DFT results

Ag4Ga4TeSSe6 (P1); GGA-PBEsol; N(E) within ~0.4 eV of EF: 0.185 states/eV per atom